Formula  Case  Method  Shortest bond length Ru-Al [Å]  Longest bond length Ru-Al [Å]  Shortest bond length Ru-Ru [Å]  Longest bond length Ru-Ru [Å]
clean (110)-oriented RuAl surface  surface Ru atom (bonded to 6 Al and 4 Ru; level with the surface's top heavy atom; one of 8 alike)  r²SCAN+rVV10  2.57  2.58  2.97  2.98